1. ThFe4B (P6/mmm): r2SCAN bulk modulus B 149 GPa
2. Ni7GaAs2 (I4/mmm): r2SCAN ρ_calc 8.50 g/cm3, formation energy ΔE_cp relative to the most competing phases 23 meV per atom, cohesive energy of the solid 4.37 eV per atom, electronic DOS g(E_F) 0.35 per eV per atom
3. Ag2 Al1 In1 Se4 (I-4): r2SCAN ρ_calc 5.31 g/cm3, formation energy ΔE_cp relative to the most competing phases 1 meV per atom, cohesive energy of the solid 3.37 eV per atom
4. Ca2 Cu6 P5 (I4/mmm): the RPA on formation and cohesion (on r2SCAN's orbitals) cohesive energy in the random-phase approximation 3.52 eV per atom, RPA formation energy -0.489 eV per atom